Calculated properties

compound; symmetry; system; theory; remark; result
gaseous Se(NH2); -; name: amidoselenium; binary-encounter-Bethe (BEB) theory on G0W0 levels//ωB97X-D3(BJ); this method missed its lab check; peak electron-impact total ionization cross section (TICS) 7.48 Å²
reaction Ru(EtCp)2* → Ru(cyclo[C(CH2CH3)CCHCHCH])(EtCp)* + H* on Ru(10-15) precovered with 5.9 O per nm²; -; surface cell area 1.69 nm²; r²SCAN+rVV10//rev-vdW-DF2; "the same calculation in rev-vdW-DF2 missed its lab check on clean surfaces' barriers; the layer rearranges into a higher form than its reference, and a lower one may exist; an adsorbate's ring lies on the surface, and has nearly left its metal; an adsorbed state may be short-lived; the search may have missed a lower arrangement of the layer"; barrier height from the adsorbed reactant to the transition state 0.83 eV
stibnite Sb2S3; Pnma; interstitial Ar; r²SCAN+rVV10 with HSE06 band edges; "the carriers may be the host's own; a lower state may be missing; the guest may have taken a host atom's site; a charge may not be stable"; "transition level (+2/0) above E_v 0.72 eV; transition level (+2/0) below E_c 1.11 eV"
tantalum(III) nitride (TaN); Fm3̄m, No. 225; freestanding 0.64-nm-thick (111)-oriented thin film, 5 atomic layers, Ta-terminated on both sides, T = 300 K, transport along [101̄], projected onto atomic spheres; DFT (r2SCAN); -; "ballistic conductance projected onto layer 1 from the top (Ta), normalised to the total 26.7 %; ballistic conductance projected onto layer 2 from the top (N), normalised to the total 7.6 %; ballistic conductance projected onto layer 3 from the top (Ta), normalised to the total 31.3 %"
amine-functionalized monoclinic HfO₂(001) (3.8 bridging NH₂ per nm², 3.8 bridging OH per nm²); -; "band of the Hf-O stretch of O bonded to Hf and Mo (mixed with the antisymmetric Hf-N stretch of NH bonded to two Hf and Mo; the higher in wavenumber of 2 such; one mode per cell) at the reacting site after the step N-H* + MoO2Cl2 → N-MoO2Cl* + HCl, cell area 1.1 nm²"; rev-vdW-DF2; the product may have lower forms; d_avg of the bonds involved in the stretching mode 2.214 Å
ruthenium monoaluminide (RuAl); Pm3̄m, No. 221; titanium atoms randomly occupying aluminum lattice sites, defect-to-lattice-site ratio 11.8:100, corresponding to 24% of the aluminum positions; LDA on PBEsol geometries; -; electronic density of states at the Fermi energy, N(E_F) 0.74 states/(eV atom)
the reaction Rh(CH2CHCH2)(CO)2* → Rh(CH2CHCH)(CO)2* + H* on Al/Rh-terminated RhAl(110) precovered with 7.9 H per nm²; -; 1.01 nm² cell; harmonic transition-state theory on r²SCAN+rVV10//rev-vdW-DF2; "the same calculation in rev-vdW-DF2 missed its lab check on clean surfaces' barriers; may be too fast, as any rise to the separated fragments isn't counted"; "200 °C forward rate constant, log10(k/s⁻¹) -4.4; 300 °C forward rate constant, log10(k/s⁻¹) -1.3; 400 °C forward rate constant, log10(k/s⁻¹) 0.9; base-10 logarithm of the reaction probability per incident gas molecule at 300 °C, if not blocked by the layer 0.0"
amorphous In-Ga oxide (In:Ga = 1:5); -; Ga atom (bonded to 4 O at 1.80 to 1.92 Å), defect-free, quenched sample 8; LAK on r²SCAN geometries; "such values missed their lab check; a learned potential made the glass"; ⁷¹Ga quadrupole coupling constant (C_Q) 19.2 MHz
diamond cubic elemental silicon; Fd3̄m, No. 227; defect pair of substitutional Pt and substitutional As, M_tot = 0 μ_B at q = +1, M_tot = 1 μ_B at q = 0; hybrid DFT (HSE06); such barriers missed their lab check, and real ones can be far lower; "electron capture barrier from Marcus theory (initial charge state +1) 0.35 eV; Marcus barrier for hole capture in charge state 0 0.44 eV"
a 2-atom Nb cluster on bare GaAs(110); -; lowest form found, unreacted with the surface; HSE06+D3(BJ)//r²SCAN+rVV10; "the same calculation in r2SCAN+rVV10 missed its lab check; an atom lies within the surface; rests on an intact structure that is metastable against reacting with the surface"; "per-atom dissociation energy of the supported cluster into isolated adatoms 0.44 eV; energy to remove one atom from the cluster as an isolated adatom 0.88 eV; E_b/n relative to isolated gas-phase atoms (positive = bound) 4.87 eV"
amorphous InGaZnO_x (In/Ga/Zn molar ratio 1/4/1); -; "O atom (bonded to 2 In and 1 Ga; to 1 In and 2 Ga without the defect; 1.65 Å from the defect) at an O vacancy holding one H (charge +1; as H on metal; the missing O was bonded to 1 In and 2 Ga; nearest metals Ga at 2.0 Å, In at 2.1 Å, Ga at 2.2 Å, Ga at 3.1 Å and In at 3.6 Å)"; DFT (r2SCAN); "not checked against measurements; a learned potential made the glass; without the cell's charged background, about 0.2 eV higher per unit of positive charge; with the core hole its sign may differ"; "initial-state contribution to the O 1s binding energy shift from the average over O atoms in the defect-free film -0.40 eV; defect-induced initial-state shift in the O 1s binding energy of the same atom -0.18 eV"
a single In adatom at a B step (with a triangular microfacet) of Cu(111); -; -; RPBE; the same calculation in r2SCAN+rVV10 missed its lab check on metal adatoms; E_ads at the step foot (vs. free atom, negative = bound) -2.540 eV